Calculated properties

crystal	method	E_f [eV atom⁻¹]
stannite-type GaZn2CuS4	r2SCAN+D3(BJ)	-0.90